DFT results

V3Co2NiSi3 (space group P3m1), -0.8% axial strain in the [1-100] direction | DFT-PBE | average transverse strain: 0.219 %
InGaMgO4 (space group R3m), -0.5% uniaxial strain along [0001] | DFT-PBEsol | average transverse strain: 0.154 %